Computed values

Calculations on a cubic Al(100)/monoclinic La2Si2O7(100) stack with r2SCAN+rVV10 yield a shortest interatomic distance across the interface of 1.79 Å and an interfacial dipole of 1.09 eV.